First-principles data

Task: estimate the PBEsol result for monoclinic LuNbO4 (lutetium niobate) [P2/c, No. 13] (remark: without LO-TO splitting).
Answer: highest zone-center phonon frequency 794 cm⁻¹

Task: estimate the PBEsol result for Ti3Pt4 [I4/mmm] (-1.6% uniaxial strain along [100]).
Answer: volume 15.5 Å³ per atom

Q: What does HSE06 give for tetragonal ThHfCl8 [I-4m2, No. 119] (+0.5% (110) biaxial strain)?
A: The calculated band gap is 4.64 eV.

Task: estimate the LDA result for trigonal MoTi4S5Se5 [P3m1, No. 156].
Answer: density of states within about 0.4 eV of the Fermi level 0.407 states/eV per atom

Task: estimate the HSE06 result for tetragonal AlAgSc2 [P4/mmm, No. 123].
Answer: calculated band gap 0.00 eV

Q: What does r²SCAN+D3(BJ) give for Ta2Sn2S7Se [P3m1] (+0.75% uniaxial strain along [11-20])?
A: The volume is 21.6 Å³ per atom.

Task: estimate the HSE06 result for Na2AcLuS4 [P2/m] (on the lattice of Na2AcLuSe4).
Answer: mean distance to the nearest neighbour 2.911 Å and mean distance from the S site to its 6 nearest neighbours 3.039 Å

Q: What does BLYP give for MgZnO2 [P-4m2] (+2% uniaxial strain along [001], other dimensions held)?
A: The energy relative to the unstrained cell is 2.474 meV/atom and the uniaxial stress, positive in tension is 3.003 GPa.

Q: What does r2SCAN give for monoclinic BiHg3ClI2 [Pm, No. 6]?
A: The lattice constant a is 7.054 Å, the lattice constant b is 5.022 Å, the lattice constant c is 7.596 Å, the density is 6.912 g/cm³, the mean distance to the nearest neighbour is 2.763 Å and the β of the conventional cell is 100.8 °.

Task: estimate the r2SCAN result for orthorhombic ScKRbF5 [Pmmm, No. 47] (at the lattice parameters of RbKAlF5) (remark: without LO-TO splitting).
Answer: highest zone-center phonon frequency 856 cm⁻¹

Task: estimate the PET-OMat-S (machine-learned potential) result for tetragonal Ru2YGeSi [I4mm, No. 107] (+2% (001) biaxial strain).
Answer: lowest optical phonon at the zone centre (negative if imaginary) 117.2 cm⁻¹

Q: What does r2SCAN give for triclinic ZrHfPb2O6 [P1, No. 1] (6 GPa)?
A: The calculated band gap is 2.96 eV.